Simulation summary

We ran r²SCAN+rVV10 on Ru(10-10) on NbRu(101), lattice match 3 and found that its work of separation is 5.45 J/m², its shortest distance across is 2.45 Å and its contact potential is 0.363 eV.